ScNi2 (Fd-3m), -1% uniaxial strain along [001]
functional: PET-OMAD-S (machine-learned potential)
strain-induced change in total energy: 0.594 meV/atom
uniaxial stress (tension positive): -1.438 GPa